At the EAM (force field) level, FePt3Au2 (C2/m) shows a cell volume per atom of 15 A^3/atom.
According to PBEsol+DMFT, a neutral Sr vacancy defect in SrRu2BGe2 (P4/mmm) (cell size N_atoms = 24) has a maximum long-time d-shell magnetic moment in the paramagnetic phase of 0.032 μB and a largest instantaneous d-shell magnetic moment of 1.436 μB.
According to rev-vdW-DF2, S substituting for O (next to 1 Nb) in Li2TaNbO6 (Pmm2) (substitution level 1/18) (remark: doubtful: it includes the strain energy of another functional's geometry) has an energy of substitution of 3.2 eV.
At the EV93 level, the (001) surface of KScTi2O6 (C2/c) (5.9 Å film) shows a calculated band-gap energy of 3.7 eV.
According to DFT (r2SCAN), the (11-20) surface of Sc3HfPd4 (R-3m) (6.9 Å film) has a N(E) within ~0.2 eV of EF of 0.614 states/eV per atom.
At the DFT (r2SCAN) level, LaPdGeN (P4/nmm) shows a cell volume per atom of 18 A^3/atom.
At the SevenNet-0 (machine-learned potential) level, NbVMn2 (P4/mmm) (remark: without LO-TO splitting) shows a highest phonon wavenumber at q = 0 (without LO–TO splitting) of 244 cm^-1.
According to WC, a (110) slab of PdNiSb (F-43m) (thickness t = 6.2 Å) has a N(E) within ~0.2 eV of EF of 0.870 states/eV per atom.
At the DFT (PBEsol) level, neutral antisite Nb on the Be sublattice (12-fold site) in Be12Nb (I4/mmm) (Nb-rich limit, 52-atom supercell) shows a ΔEf of 3.8 eV.
At the MS0 level, neutral antisite Li on the Sb sublattice in NaLi2Sb (Fm-3m) (32-atom supercell, referenced to the pure elements) shows a ΔEf of 3.8 eV.
At the N12 level, a neutral Hf vacancy defect in HfZrNb2Sn2 (I4mm) (30-atom supercell, referenced to the pure elements) (remark: doubtful: it includes the strain energy of another functional's geometry) shows a ΔEf of 3.3 eV.
According to hybrid DFT (HSE06), the (10-11) surface of RhPt (R-3m) (9.4 Å film) (remark: doubtful: it includes the strain energy of another functional's geometry) has a surface formation energy of 2.1 J/m².
At the hybrid DFT (HSE06) level, the (001) surface of PdAu3In (Cmcm) (7.9 Å film) shows an E_vac − EF of 4.7 eV.
At the hybrid DFT (HSE06) level, the (010) surface of Ba7Sb4O (C2/m) (8.5 Å film) shows a VBM depth below vacuum of 3.2 eV.
According to rVV10, In substituting for Mg in SrMg2PtGe (I4mm) (substitution level 1/10) (remark: doubtful: it includes the strain energy of another functional's geometry) has an energy of substitution of 0.0 eV.
At the r²SCAN+D3(BJ) level, a (11-20) slab of MgSc4PdCu2 (R-3m) (thickness t = 4.7 Å) shows an E_vac − EF of 3.6 eV.